Q: What does rev-vdW-DF2 give for adsorbed W(CH3)2 on W(110)?
A: The q_Bader(ads) is -0.48 e, the ΔΦ (after minus before adsorption) at one adsorbate per 1.14 nm² is -0.74 eV and the highest harmonic wavenumber of the adsorbate is 2950 cm-1.

Task: estimate the r2SCAN+rVV10 result for NbCl5(ads) on a-Al2O3, OH site density 7.2 /nm² (molecular adsorbate, areal density 0.90 nm⁻²) (remark: one small patch, and a learned potential made the glass; the surface is metastable, as it has a lower form).
Answer: total Bader charge summed over the adsorbate atoms, net of nuclear charge -0.14 e and adsorption-induced vacuum level shift 0.82 eV

Task: estimate the r2SCAN+rVV10 result for OH adsorbed on amorphous SiO2 with 4.1 OH per nm² (molecular adsorbate, areal density 0.69 nm⁻²) (remark: distant slab atoms move, so it may depend on the cell's size; one small patch, and a learned potential made the glass; the surface is metastable, as it has a lower form; a bond of the surface opens).
Answer: total Bader charge summed over the adsorbate atoms, net of nuclear charge -0.84 e, adsorption-induced vacuum level shift -0.08 eV and unsigned net spin moment of the adsorbate by Hirshfeld population analysis 0.00 μB

Q: What does r2SCAN+rVV10 give for octafluorocyclobutane adsorbed on bare Rh(111) (molecular adsorbate, areal density 1.01 nm⁻²)?
A: The total Bader charge summed over the adsorbate atoms, net of nuclear charge is -0.08 e and the work function change upon adsorption is -0.25 eV.

Q: What does rev-vdW-DF2 give for Ru(EtCp)(dmpd) adsorbed on Ru(0001) precovered with 0.6 (EtCp) per nm² (1.59 nm² cell, dmpd: 2,4-dimethylpentadienyl)?
A: The q_Bader(ads) is -0.06 e, the adsorption-induced work function change is -0.75 eV and the highest harmonic wavenumber of the adsorbate is 3118 cm-1.

Q: What does rev-vdW-DF2 give for adsorbed SiBr on Mo(110)?
A: The q_Bader(ads) is -0.37 e, the ΔΦ (after minus before adsorption) at one adsorbate per 1.12 nm² is 0.28 eV and the highest harmonic wavenumber of the adsorbate is 489 cm-1.

Task: estimate the r2SCAN+rVV10 result for InMe3 adsorbed on bare monoclinic ZrO2(-111) (molecular adsorbate, areal density 0.75 nm⁻²).
Answer: total Bader charge summed over the adsorbate atoms, net of nuclear charge -0.01 e and adsorption-induced vacuum level shift 0.02 eV

Q: What does r2SCAN+rVV10 give for HNEt2 adsorbed on bare TiN(100) (coverage 0.86 per nm², intact)?
A: The total Bader charge summed over the adsorbate atoms, net of nuclear charge is -0.01 e and the work function change upon adsorption is -0.64 eV.

Task: estimate the r2SCAN+rVV10 result for Mo(CO)6/hydroxylated m-HfO2(-111), OH density 2.3 nm⁻² terminal and 2.3 nm⁻² bridging (molecular adsorbate, areal density 0.76 nm⁻²) (remark: a bond of the surface opens).
Answer: total Bader charge summed over the adsorbate atoms, net of nuclear charge -0.23 e and adsorption-induced vacuum level shift 0.33 eV

Q: What does rev-vdW-DF2 give for CH3C(N)NC(CH2)CHO adsorbed on Cu(111)?
A: The q_Bader(ads) is -1.30 e, the ΔΦ (after minus before adsorption) at one adsorbate per 0.9 nm² is -0.35 eV and the highest harmonic wavenumber of the adsorbate is 3081 cm-1.

Q: What does rev-vdW-DF2 give for atomic Mo adsorbed on Si-terminated tetragonal MoSi2(112) precovered with 14.5 O per nm² (1.24 nm² cell) (remark: the surface itself rearranges; the layer rearranges into a higher form than its reference, and a lower one may exist; the layer has a lower arrangement that the search missed; may include a further rebuilding of the surface)?
A: The q_Bader(ads) is 0.77 e, the adsorption-induced work function change is -0.40 eV and the highest harmonic wavenumber of the adsorbate is 258 cm-1.

Q: What does r2SCAN+rVV10 give for acetylacetone (enol) adsorbed on fluorinated bixbyite In2O3(111), with 3.4 bridging F per nm² (molecular adsorbate, areal density 0.56 nm⁻²) (remark: at best metastable, as a reacted form is lower in r2SCAN+rVV10; a bond of the surface opens)?
A: The total Bader charge summed over the adsorbate atoms, net of nuclear charge is 0.06 e and the adsorption-induced vacuum level shift is -0.79 eV.